Calculated properties

Q: What does ωB97M-V//ωB97X-D3(BJ) give for the dissociative (e,2e) ionization of gas-phase Ni(C₂H₄)(CO) to CO⁺ and neutral Ni(C₂H₄) (remark: not checked against measurements)?
A: The thermochemical threshold energy at 0 K is 16.01 eV.

Q: What does PBE0-D3(BJ)//ωB97X-D3(BJ) give for the gas-phase DEA pathway from SnF₂(OH)₂ to the fragment anion OH⁻ and its neutral counterpart SnF₂(OH) (remark: not checked against measurements)?
A: The thermochemical threshold energy at 0 K is 1.95 eV.

Task: estimate the ωB97M-V//ωB97X-D3(BJ) result for the gas-phase dissociative ionization e⁻ + BCl(OMe) → BCl⁺ + OCH3 + 2 e⁻ (remark: not checked against measurements).
Answer: thermochemical threshold energy at 0 K 13.93 eV

Task: estimate the CCSD(T)//ωB97X-D3(BJ) result for the dissociative attachment process e + MoClI → Cl⁻ + MoI in the gas phase (remark: not checked against measurements).
Answer: thermochemical threshold energy at 0 K 0.30 eV

Q: What does ωB97M-V//ωB97X-D3(BJ) give for electron-impact ion-pair formation from gas-phase CHF=CH giving C₂HF⁺ and H⁻ (parent molecule: 2-fluorovinyl radical) (remark: not checked against measurements)?
A: The thermochemical threshold energy at 0 K is 12.27 eV.

Q: What does B2GP-PLYP-D3(BJ)//ωB97X-D3(BJ) give for electron-induced heterolytic cleavage of gas-phase ClO into the O cation and the Cl anion (remark: not checked against measurements)?
A: The thermochemical threshold energy at 0 K is 12.66 eV.

Task: estimate the ωB97M-V//ωB97X-D3(BJ) result for the gas-phase dissociative electron attachment e⁻ + C6H5F → C6H4F (SMILES Fc1[c]cccc1) + H⁻ (parent molecule: fluorobenzene) (remark: not checked against measurements).
Answer: thermochemical threshold energy at 0 K 4.18 eV

Q: What does r²SCAN-D4//ωB97X-D3(BJ) give for the InH(NH₂) + H⁺ + 2e⁻ channel in the electron ionization of gas-phase InH₂(NH₂) (remark: not checked against measurements)?
A: The thermochemical threshold energy at 0 K is 16.54 eV.

Q: What does B2GP-PLYP-D3(BJ)//ωB97X-D3(BJ) give for the gas-phase ion-pair formation e⁻ + Cu(OEt) → Cu⁻ + OEt⁺ (rearranged) + e⁻ (remark: not checked against measurements)?
A: The thermochemical threshold energy at 0 K is 7.76 eV.

Task: estimate the PBE0-D3(BJ)//ωB97X-D3(BJ) result for the gas-phase dissociative electron attachment e⁻ + Zr(NMe2)(OH) → Zr(OH) + NMe2⁻ (remark: not checked against measurements; a ground state's spin is unsure).
Answer: thermochemical threshold energy at 0 K 3.41 eV

Task: estimate the B2GP-PLYP-D3(BJ)//ωB97X-D3(BJ) result for the gas-phase dissociative electron attachment e⁻ + ZnMe(SiMe3) → Zn(SiMe3)⁻ + CH3 (remark: not checked against measurements).
Answer: thermochemical threshold energy at 0 K 2.11 eV

Task: estimate the ωB97M-V//ωB97X-D3(BJ) result for the gas-phase DI channel e⁻ + MoOClI → 2e⁻ + MoClI⁺ + O (remark: not checked against measurements).
Answer: thermochemical threshold energy at 0 K 14.97 eV

Q: What does CCSD(T)//ωB97X-D3(BJ) give for the gas-phase DI channel e⁻ + GeBrI₂ → 2e⁻ + GeI₂⁺ + Br (remark: not checked against measurements)?
A: The thermochemical threshold energy at 0 K is 10.53 eV.

Q: What does CCSD(T)//ωB97X-D3(BJ) give for the Ru(CO)₂ + I⁺ + 2e⁻ channel in the electron ionization of gas-phase RuI(CO)₂ (remark: not checked against measurements; includes a large, rough spin-orbit shift)?
A: The thermochemical threshold energy at 0 K is 12.94 eV.

Q: What does ωB97M-V//ωB97X-D3(BJ) give for the gas-phase dissociative electron attachment e⁻ + Mo(NtBu)Cl → Mo(NtBu)⁻ + Cl (remark: not checked against measurements)?
A: The thermochemical threshold energy at 0 K is 4.21 eV.

Q: What does PBE0-D3(BJ)//ωB97X-D3(BJ) give for the electron-impact fragmentation of CrO₂F gas into the cation CrO₂⁺ and the atomic anion F⁻ (remark: not checked against measurements; the double hybrid and the other functionals disagree)?
A: The thermochemical threshold energy at 0 K is 11.41 eV.

Q: What does CCSD(T)//ωB97X-D3(BJ) give for the gas-phase ion-pair formation e⁻ + SiMe(OH) → Si(OH)⁺ + CH3⁻ + e⁻ (remark: not checked against measurements)?
A: The thermochemical threshold energy at 0 K is 9.73 eV.

Q: What does PBE0-D3(BJ)//ωB97X-D3(BJ) give for the gas-phase dissociative electron attachment e⁻ + TiClI → TiI + Cl⁻ (remark: not checked against measurements)?
A: The thermochemical threshold energy at 0 K is 1.41 eV.

Q: What does B2GP-PLYP-D3(BJ)//ωB97X-D3(BJ) give for dissociative electron capture by gaseous W(C₂H₄)(CO)₅ to form the W(CO)₅⁻ anion and neutral C₂H₄ (remark: not checked against measurements)?
A: The thermochemical threshold energy at 0 K is -0.66 eV.

Q: What does CCSD(T)//ωB97X-D3(BJ) give for the gas-phase dissociative ionization e⁻ + Hdmae → CH2NMe2 + CH2OH⁺ + 2 e⁻ (parent molecule: 2-dimethylaminoethanol)?
A: The thermochemical threshold energy at 0 K is 10.92 eV.

Q: What does ωB97M-V//ωB97X-D3(BJ) give for the gas-phase dissociative ionization e⁻ + SnCl3(acac) → SnCl3 + acac⁺ (rearranged) + 2 e⁻ (acac: acetylacetonato) (remark: not checked against measurements)?
A: The thermochemical threshold energy at 0 K is 11.37 eV.

Q: What does r²SCAN-D4//ωB97X-D3(BJ) give for the formation of the RhH(PF₃)⁺/PF₃⁻ ion pair in electron collisions with free RhH(PF₃)₂ molecules (remark: not checked against measurements)?
A: The thermochemical threshold energy at 0 K is 9.81 eV.

Q: What does ωB97M-V//ωB97X-D3(BJ) give for the gas-phase dissociative electron attachment e⁻ + IrCp(NH3) → Ir(NH3)⁻ (as loosely held pieces) + Cp (remark: not checked against measurements)?
A: The thermochemical threshold energy at 0 K is 2.79 eV.

Task: estimate the r²SCAN-D4//ωB97X-D3(BJ) result for the gas-phase ion-pair formation e⁻ + HNEtMe → CH3NHCHCH3⁺ + H⁻ + e⁻ (parent molecule: ethylmethylamine) (remark: not checked against measurements).
Answer: thermochemical threshold energy at 0 K 8.38 eV